DFT results

As3Ca2Zn2 in C2/m was studied in DFT (r2SCAN), where its highest phonon frequency equals 254 cm-1, its mean phonon frequency equals 150 cm-1, its Debye temperature of the mean phonon frequency equals 288 K, its widest phonon gap equals 0 cm-1, its zero point energy equals 27.9 meV/atom and its isochoric specific heat at 298 K equals 0.382 J/(g K).